We ran HSE06@PBE on cubic BaCl2 (Fm-3m) (-1.5% uniaxial strain along [001]) and found that its calculated E$_g$^dir is 6.838 eV.
We ran PET-OMAD-S (machine-learned potential) on NbTaN$_2$ (P$\bar{6}$, no. 174) (-1.5% uniaxial strain along [0001]) and found that its volume per atom is 11.2 Å³/atom.
When w-BN (P63mc) (+0.75% biaxial strain in the (0001) plane) is calculated with GGA-PBE, the cell parameter a is 2.573 Å, the cell length c is 4.221 Å, the crystal density is 3.405 g/cm^3, the nearest-neighbor distance averaged over all atoms is 1.577 Å, the shortest N nearest-neighbour distance is 1.577 Å and the distance from N to its farthest first-shell neighbor is 1.582 Å. As measured, unstrained BN (wurtzite, P63mc) has a = 2.54 Å (powder, X-ray diffraction) and a density of 3.47 g/cm³ (calculated from X-ray data).
When ZrAgTeSe (R3m) (at 6 GPa) is calculated with GGA-PBEsol, the volume per atom is 21.2 Å³/atom.
We ran LDA on orthorhombic GeS (Pnma, no. 62) (+3% biaxial strain in the (100) plane) and found that its strain energy per atom is 11.71 meV per atom and its average in-plane stress (tensile positive) is 3.012 GPa.
We ran revPBE on PbZnSeTe (Fmmm) (at 2 GPa) and found that its volume per atom is 27.5 Å³/atom.
We ran PET-MAD-S 1.6 (machine-learned potential) on ZrWHfC$_3$ (P$\bar{3}$m1, no. 164) (at 15 GPa) and found that its volume per atom is 11.3 Å³/atom.
When BaCaTi2O6 (Fm-3m) (-0.75% biaxial strain in the (111) plane) is calculated with r2SCAN+SOC (remark: doubtful: the result may have an error that comes from the set-up or the analysis), the CBM effective mass is 0.61 m_e.
We ran PET-OMat-S (machine-learned potential) on Zr$_2$Hf$_2$CN$_3$ (R$\bar{3}$m, no. 166) and found that its volume per atom is 12.2 Å³/atom.
When Ga$_5$In$_4$Ni$_3$Tb$_2$ (Cmcm, no. 63) is calculated with GGA-PBE, the ΔH$_f$ is -0.35 eV/atom.
When In$_4$SeS$_3$ (P3m1, no. 156) is calculated with PBE+D3(BJ), the volume per atom is 27.1 Å³/atom.
We ran GGA-PBE on NbAlMg$_2$S$_6$ (R3, no. 146) and found that its calculated E$_g$^dir is 1.244 eV.